DFT results

According to PET-OMat-S (machine-learned potential), BaSrMgReO6 (F-43m) (ε_[001] = -0.75%, uniaxial) has an elastic strain energy of 0.321 meV atom⁻¹ and a σ_uniaxial (tensile > 0) of -1.082 GPa.